{"formula": "Cd5STe2Se2", "sg": "P1", "xc": "BEEF-vdW", "hole effective mass (harmonic mean over directions) [m0]": 0.176, "mixing energy relative to Cd5STe4 and Cd5SSe4 in the I-4 structure [meV atom⁻¹]": 5.535}
{"formula": "Ba4N2HI", "sg": "R-3m", "xc": "r2SCAN", "hole effective mass (harmonic mean over directions) [m0]": 1.401}
{"formula": "Ta2SbAsO10", "sg": "P-4", "xc": "r²SCAN+D3(BJ)-ATM", "remark": "doubtful", "hole effective mass (harmonic mean over directions) [m0]": 2.795}
{"formula": "SrAg2Se2", "sg": "P-3m1", "xc": "LDA", "hole effective mass (harmonic mean over directions) [m0]": 0.189, "arithmetic mean of the Voigt and Reuss shear moduli [GPa]": 19.22, "E_VRH [GPa]": 52.48, "elastic stiffness constant C11 [GPa]": 97.69, "elastic stiffness constant C12 [GPa]": 51.51}
{"formula": "NaLiAg2Sr2S4", "sg": "Cm", "xc": "LDA", "hole effective mass (harmonic mean over directions) [m0]": 0.498}
{"formula": "MgBeZn2S4", "sg": "R3m", "xc": "LAK", "hole effective mass (harmonic mean over directions) [m0]": 0.623}
{"formula": "NaCu2PSe4", "sg": "I-42m", "xc": "PBEsol+U", "hole effective mass (harmonic mean over directions) [m0]": 0.766}
{"formula": "K2TeCl4", "sg": "I4/mmm", "xc": "BEEF-vdW", "hole effective mass (harmonic mean over directions) [m0]": 3.475, "arithmetic mean of the Voigt and Reuss shear moduli [GPa]": 5.83, "E_VRH [GPa]": 15.12, "elastic stiffness constant C11 [GPa]": 28.55, "elastic stiffness constant C12 [GPa]": 6.87}